Calculated properties

Task: estimate the HSE06 result for NiCr2 in Fd-3m.
Answer: V/N 11.3 Å3/atom